First-principles data

## ordered Ba0.5Sr0.5TiO3 (space group Cm)
r2SCAN+rVV10 results
theoretical density: 5.61 g/cm3
energy above the lowest-energy combination of other phases: 2 meV atom⁻¹
cohesive energy Ec: 6.60 eV/atom

## Nd4Zn12PbSnGe4 (space group Pm)
r²SCAN results
shear modulus μ: 43 GPa
E: 109 GPa

## Lu5CN4 (space group I4/m)
r²SCAN results
spin polarization of the current (negative for minority spin): 0.00 %
minimum directional plasma frequency: 2.52 eV
ωp (maximum over directions): 4.26 eV
ρ0λ: 22.4 10⁻¹⁶ Ω m²
minimum ρλ over the transport axes: 12.6 10⁻¹⁶ Ω m²
ρλ along the worst axis: 36.9 10⁻¹⁶ Ω m²

## Sc4TiTaMo4C10 (space group P-3m1)
r²SCAN results
shear modulus μ: 165 GPa
E: 408 GPa